Calculated properties

BaPd₅Ge₂ (Immm, #71) by DFT (r2SCAN) => electric field gradient Vzz at Ba -3.23 ×10²¹ V/m², electric field gradient asymmetry η at the barium nucleus 0.42, unsigned quadrupole coupling constant (QCC) of Ba 18.4 MHz, highest pure quadrupole resonance frequency of barium 9.49 MHz, electric field gradient Vzz at Ge 7.81 ×10²¹ V/m², electric field gradient asymmetry η at the germanium nucleus 0.43
ZrTa (P4/nmm, #129) by DFT (r2SCAN) => CIE 1976 lightness 78, a* 7, CIE 1976 b* coordinate 6, chroma (C*ab) 9
Na2CaVO(PO4)2 (Pnma) by r2SCAN+U => formation energy from the elements -2.75 eV/atom
Hf₃Pd₂Ga₄ (C2/m, #12) by DFT (r2SCAN) => electric field gradient Vzz at Pd 4.14 ×10²¹ V/m², electric field gradient asymmetry η at the palladium nucleus 0.28, unsigned quadrupole coupling constant (QCC) of Pd 66.1 MHz, highest pure quadrupole resonance frequency of palladium 19.6 MHz